Within r²SCAN+rVV10, Cs2NbBr2Cl4 (I4/mmm) is found to have an effective valence band density of states (300 K) of 3.8e+19 cm^-3, a splitting between the top valence band and the next same-spin band of 2.45 eV and an absolute VBM↑–VBM↓ separation of 2.09 eV.
CdNp4O12 (P-1) was studied in r²SCAN, where its effective valence band density of states (300 K) equals 6.5e+20 cm^-3, its splitting between the top valence band and the next same-spin band equals 0.01 eV and its absolute VBM↑–VBM↓ separation equals 0.84 eV.
Within r²SCAN+U, CrNa$_4$O$_4$ (P$\bar{1}$) is found to have an effective valence band density of states (300 K) of 5.1e+20 cm^-3, a splitting between the top valence band and the next same-spin band of 0.01 eV and an absolute VBM↑–VBM↓ separation of 2.14 eV.
Within r²SCAN+rVV10, PuBaBr$_6$ (R$\bar{3}$) is found to have an effective valence band density of states (300 K) of 2.2e+20 cm^-3, a splitting between the top valence band and the next same-spin band of 0.09 eV and an absolute VBM↑–VBM↓ separation of 0.32 eV.
Within r²SCAN, RuGdO$_4$ (P$\bar{1}$) is found to have an effective valence band density of states (300 K) of 7e+19 cm^-3, a splitting between the top valence band and the next same-spin band of 0.06 eV and an absolute VBM↑–VBM↓ separation of 0.08 eV.
NaPaNp2O8 (C2) was studied in r²SCAN, where its effective valence band density of states (300 K) equals 3.9e+20 cm^-3, its splitting between the top valence band and the next same-spin band equals 0.23 eV and its absolute VBM↑–VBM↓ separation equals 0.06 eV.
Within r²SCAN+U, V$_{10}$Mg$_9$O$_{24}$ (P$\bar{1}$) is found to have an effective valence band density of states (300 K) of 4.8e+20 cm^-3, a splitting between the top valence band and the next same-spin band of 0.40 eV and an absolute VBM↑–VBM↓ separation of 0.59 eV.
TiPuTlCl$_6$ (C2/c) was studied in r²SCAN+U+rVV10, where its effective valence band density of states (300 K) equals 1e+21 cm^-3, its splitting between the top valence band and the next same-spin band equals 0.00 eV and its absolute VBM↑–VBM↓ separation equals 2.08 eV.
PuP$_4$O$_{12}$ (P$\bar{1}$) was studied in r²SCAN, where its effective valence band density of states (300 K) equals 3.4e+20 cm^-3, its splitting between the top valence band and the next same-spin band equals 0.01 eV and its absolute VBM↑–VBM↓ separation equals 0.31 eV.
Within r²SCAN+U, Mn2Nb3VO12 (Pc) is found to have an effective valence band density of states (300 K) of 5e+20 cm^-3, a splitting between the top valence band and the next same-spin band of 0.00 eV and an absolute VBM↑–VBM↓ separation of 1.49 eV.
CrNa$_5$Br$_8$ (Cmmm) was studied in r²SCAN+U+rVV10, where its effective valence band density of states (300 K) equals 4.5e+20 cm^-3, its splitting between the top valence band and the next same-spin band equals 0.00 eV and its absolute VBM↑–VBM↓ separation equals 0.01 eV.
Within r²SCAN+U+rVV10, serpentine Ni$_3$Ge$_2$O$_9$H$_4$ (P31m) is found to have an effective valence band density of states (300 K) of 2.4e+20 cm^-3, a splitting between the top valence band and the next same-spin band of 0.00 eV and an absolute VBM↑–VBM↓ separation of 0.94 eV.
Within r²SCAN+U+rVV10, TiKBr$_3$ (P1) is found to have an effective valence band density of states (300 K) of 1.2e+21 cm^-3, a splitting between the top valence band and the next same-spin band of 0.00 eV and an absolute VBM↑–VBM↓ separation of 0.00 eV.
NpCdRbTe$_3$ (P2$_1$/m) was studied in r²SCAN+rVV10, where its effective valence band density of states (300 K) equals 1.1e+20 cm^-3, its splitting between the top valence band and the next same-spin band equals 0.00 eV and its absolute VBM↑–VBM↓ separation equals 0.95 eV.
Within r²SCAN+rVV10, C$_2$H$_{12}$CuN$_8$O$_8$ (C2/c) is found to have an effective valence band density of states (300 K) of 5.5e+20 cm^-3, a splitting between the top valence band and the next same-spin band of 0.00 eV and an absolute VBM↑–VBM↓ separation of 0.63 eV.
Tl3VF6 (R-3m) was studied in r²SCAN+U, where its effective valence band density of states (300 K) equals 2.9e+21 cm^-3, its splitting between the top valence band and the next same-spin band equals 0.00 eV and its absolute VBM↑–VBM↓ separation equals 2.02 eV.
Within r²SCAN+U, CoLa$_2$CaO$_6$ (P$\bar{1}$) is found to have an effective valence band density of states (300 K) of 2.1e+20 cm^-3, a splitting between the top valence band and the next same-spin band of 0.00 eV and an absolute VBM↑–VBM↓ separation of 0.05 eV.
Within r²SCAN+U, WTl$_2$NaF$_6$ (C2/m) is found to have an effective valence band density of states (300 K) of 1.5e+21 cm^-3, a splitting between the top valence band and the next same-spin band of 0.00 eV and an absolute VBM↑–VBM↓ separation of 2.57 eV.
CrFeAg$_2$O$_4$ (P$\bar{3}$m1) was studied in r²SCAN+U, where its effective valence band density of states (300 K) equals 7.4e+19 cm^-3, its splitting between the top valence band and the next same-spin band equals 0.01 eV and its absolute VBM↑–VBM↓ separation equals 0.28 eV.
MnFe2Sb2(PO4)6 (R-3) was studied in r²SCAN+U, where its effective valence band density of states (300 K) equals 4.3e+20 cm^-3, its splitting between the top valence band and the next same-spin band equals 0.00 eV and its absolute VBM↑–VBM↓ separation equals 0.24 eV.
Within r²SCAN+U, FrCuVF6 (Imma, orthorhombic) is found to have an effective valence band density of states (300 K) of 2.8e+20 cm^-3, a splitting between the top valence band and the next same-spin band of 0.07 eV and an absolute VBM↑–VBM↓ separation of 0.77 eV.
NiHgSrF$_6$ (P$\bar{3}$1c) was studied in r²SCAN+U, where its effective valence band density of states (300 K) equals 3.4e+21 cm^-3, its splitting between the top valence band and the next same-spin band equals 0.00 eV and its absolute VBM↑–VBM↓ separation equals 0.10 eV.
Within r²SCAN, ReCs$_3$Cl$_2$F$_6$ (C2/m) is found to have an effective valence band density of states (300 K) of 9.6e+20 cm^-3, a splitting between the top valence band and the next same-spin band of 0.00 eV and an absolute VBM↑–VBM↓ separation of 1.00 eV.
YbO$_2$H$_2$Cl (P2$_1$/m) was studied in r²SCAN+rVV10, where its effective valence band density of states (300 K) equals 1.3e+20 cm^-3 and its splitting between the top valence band and the next same-spin band equals 0.06 eV.
Ni$_2$O$_3$H$_3$Cl (R$\bar{3}$m) was studied in r²SCAN+U, where its effective valence band density of states (300 K) equals 5.8e+19 cm^-3, its splitting between the top valence band and the next same-spin band equals 0.06 eV and its absolute VBM↑–VBM↓ separation equals 1.08 eV.
VCe$_8$S$_{17}$ (C2/m) was studied in r²SCAN, where its effective valence band density of states (300 K) equals 2.8e+20 cm^-3, its splitting between the top valence band and the next same-spin band equals 0.00 eV and its absolute VBM↑–VBM↓ separation equals 0.32 eV.
Within r²SCAN, PuLa$_3$Rb$_3$O$_8$ (R$\bar{3}$m) is found to have an effective valence band density of states (300 K) of 2.7e+20 cm^-3, a splitting between the top valence band and the next same-spin band of 0.01 eV and an absolute VBM↑–VBM↓ separation of 1.82 eV.
CsMgMoF6 (Imma) was studied in r²SCAN+U, where its effective valence band density of states (300 K) equals 2.5e+20 cm^-3, its splitting between the top valence band and the next same-spin band equals 0.07 eV and its absolute VBM↑–VBM↓ separation equals 2.52 eV.
Within r²SCAN+rVV10, Ra2AmS6 (P42/nmc) is found to have an effective valence band density of states (300 K) of 1e+20 cm^-3, a splitting between the top valence band and the next same-spin band of 0.00 eV and an absolute VBM↑–VBM↓ separation of 0.16 eV.
SnNi$_2$Na$_3$O$_6$ (P$\bar{1}$) was studied in r²SCAN+U, where its effective valence band density of states (300 K) equals 2.4e+20 cm^-3, its splitting between the top valence band and the next same-spin band equals 0.00 eV and its absolute VBM↑–VBM↓ separation equals 0.69 eV.
CmAt$_2$ (R3m) was studied in r²SCAN+rVV10, where its effective valence band density of states (300 K) equals 8.1e+18 cm^-3, its splitting between the top valence band and the next same-spin band equals 2.19 eV and its absolute VBM↑–VBM↓ separation equals 2.50 eV.
Sr4FeRh2O9 (P321) was studied in r²SCAN+U, where its effective valence band density of states (300 K) equals 7.7e+20 cm^-3, its splitting between the top valence band and the next same-spin band equals 0.00 eV and its absolute VBM↑–VBM↓ separation equals 0.05 eV.